Q: What does LAK ΔSCF on r2SCAN geometries give for an O atom (neighbours Ga at 1.92 Å (which has 5 O), Zn at 1.92 Å (3 O), Zn at 1.97 Å (4 O); 3.32 Å from the defect) at an O vacancy (charge 0; the missing O was bonded to 1 In, 1 Ga and 2 Zn; nearest metals Ga at 1.8 Å, In at 2.3 Å, Zn at 2.5 Å, Zn at 2.5 Å and Zn at 3.2 Å) in amorphous InGaZnO4 (remark: not checked against measurements; a learned potential made the glass)?
A: The ΔBE(O 1s) relative to the O mean in the defect-free film is 0.11 eV.